First-principles data

Q: What does r²SCAN give for Zr3Tc2Ge3 (Cmcm)?
A: The transport spin polarisation P_t (negative for minority spin) is 0.0 %, the minimum plasma energy ħω_p over all directions is 1.71 eV, the intraband plasma frequency maximised over crystal directions is 1.90 eV, the resistivity–MFP product is 37.6 10⁻¹⁶ Ω m², the product of bulk resistivity and mean free path along the most favourable axis is 34.3 10⁻¹⁶ Ω m² and the ρ × λ (worst-case axis) is 42.0 10⁻¹⁶ Ω m².

Q: What does r²SCAN give for orthorhombic SrPdBi (Pnma)?
A: The transport spin polarisation P_t (negative for minority spin) is 0.0 %, the minimum plasma energy ħω_p over all directions is 2.48 eV, the intraband plasma frequency maximised over crystal directions is 3.94 eV, the resistivity–MFP product is 22.0 10⁻¹⁶ Ω m², the product of bulk resistivity and mean free path along the most favourable axis is 13.9 10⁻¹⁶ Ω m² and the ρ × λ (worst-case axis) is 34.9 10⁻¹⁶ Ω m².

Q: What does GGA-PBE give for hexagonal NaZrS2 (P63/mmc)?
A: The transport spin polarisation P_t (negative for minority spin) is 0.0 %.

Task: estimate the r²SCAN result for KW3O9 (P6/mmm).
Answer: transport spin polarisation P_t (negative for minority spin) 0.0 %, minimum plasma energy ħω_p over all directions 2.84 eV, intraband plasma frequency maximised over crystal directions 4.73 eV, resistivity–MFP product 31.5 10⁻¹⁶ Ω m², product of bulk resistivity and mean free path along the most favourable axis 18.3 10⁻¹⁶ Ω m² and ρ × λ (worst-case axis) 49.2 10⁻¹⁶ Ω m²

Task: estimate the r2SCAN+rVV10 result for La5B2N6 (C2/m).
Answer: transport spin polarisation P_t (negative for minority spin) 0.0 %, √⟨v_F²⟩ 4.90 10⁵ m/s, minimum plasma energy ħω_p over all directions 1.15 eV, resistivity–MFP product 64.9 10⁻¹⁶ Ω m², product of bulk resistivity and mean free path along the most favourable axis 35.3 10⁻¹⁶ Ω m² and ρ × λ (worst-case axis) 170.3 10⁻¹⁶ Ω m²

Task: estimate the r²SCAN result for NiAs-type NiBi (P63/mmc).
Answer: transport spin polarisation P_t (negative for minority spin) 0.0 %, minimum plasma energy ħω_p over all directions 5.68 eV, intraband plasma frequency maximised over crystal directions 6.72 eV, resistivity–MFP product 9.2 10⁻¹⁶ Ω m², product of bulk resistivity and mean free path along the most favourable axis 8.4 10⁻¹⁶ Ω m² and ρ × λ (worst-case axis) 11.5 10⁻¹⁶ Ω m²

Task: estimate the GGA-PBE result for monoclinic NbW2Al8 (C2/m).
Answer: transport spin polarisation P_t (negative for minority spin) 0.0 %

Q: What does r²SCAN give for tetragonal YB2C2 (P4/mbm)?
A: The transport spin polarisation P_t (negative for minority spin) is 0.0 %, the minimum plasma energy ħω_p over all directions is 5.11 eV, the intraband plasma frequency maximised over crystal directions is 5.24 eV, the resistivity–MFP product is 15.0 10⁻¹⁶ Ω m², the product of bulk resistivity and mean free path along the most favourable axis is 14.1 10⁻¹⁶ Ω m² and the ρ × λ (worst-case axis) is 15.4 10⁻¹⁶ Ω m².